Simulation summary

RhSb2 (P21/c) by r2SCAN -> ¹²¹Sb quadrupole coupling constant 9.46 mm/s